hydroxylated α-cristobalite SiO2(101) (single silanols, 4.9 OH/nm²), band of the Si-O stretch of OH bonded to Si (mixed with the bend of OH bonded to Si; motion of the slab's own bonds; 10 modes per cell) at the reacting site before the step O-H* + RuCpEt(CO)2 → O-Ru(C5H5)(CO)2* + C2H6, 1.6 nm² cell by rev-vdW-DF2 (remark: not checked against measurements) => absolute IR intensity A per cell (E-field perpendicular to the surface) 710 km/mol